First-principles data

rev-vdW-DF2 run on atomic F adsorbed on Rh(111) (remark: this method missed its lab check on binding energies) finished: ΔG of adsorption at 200 °C and a pressure of 10 Pa, harmonic adsorbate model = -2.79 eV, ΔG of adsorption at 300 °C and a pressure of 10 Pa, harmonic adsorbate model = -2.59 eV, ΔG of adsorption at 400 °C and a pressure of 10 Pa, harmonic adsorbate model = -2.39 eV
rev-vdW-DF2 run on Si(CH3)3(OC(CH3)(CHC(CH3)(O))) adsorbed on the Mo(110) surface (remark: this method missed its lab check on binding energies) finished: ΔG of adsorption at 200 °C and a pressure of 10 Pa, harmonic adsorbate model = -1.75 eV, ΔG of adsorption at 300 °C and a pressure of 10 Pa, harmonic adsorbate model = -1.40 eV, ΔG of adsorption at 400 °C and a pressure of 10 Pa, harmonic adsorbate model = -1.05 eV
optB88-vdW//rev-vdW-DF2 run on CH3CHCH2 adsorbed on Si-terminated tetragonal MoSi2(112) (remark: the same calculation in rev-vdW-DF2 missed its lab check on binding energies) finished: ΔG of adsorption at 200 °C and a pressure of 10 Pa, harmonic adsorbate model = 0.10 eV, ΔG of adsorption at 300 °C and a pressure of 10 Pa, harmonic adsorbate model = 0.38 eV, ΔG of adsorption at 400 °C and a pressure of 10 Pa, harmonic adsorbate model = 0.65 eV
rev-vdW-DF2 run on atomic F adsorbed on Ru(0001) (remark: this method missed its lab check on binding energies) finished: ΔG of adsorption at 200 °C and a pressure of 10 Pa, harmonic adsorbate model = -3.29 eV, ΔG of adsorption at 300 °C and a pressure of 10 Pa, harmonic adsorbate model = -3.09 eV, ΔG of adsorption at 400 °C and a pressure of 10 Pa, harmonic adsorbate model = -2.89 eV